PET-OMat-S (machine-learned potential) predicts that WC-type molybdenum mononitride (remark: doubtful: it includes the strain energy of another functional's geometry) has a formation energy of -0.4 eV/atom. Measurements on MoN (phase not stated) find a formation enthalpy of -70 kJ/mol. GGA-PBE predicts that WO3 (space group Pm-3m) has a formation energy of -2.1 eV/atom. Measurements on it find a formation enthalpy of -843 kJ/mol, or -2.18 eV/atom (ReO3 type).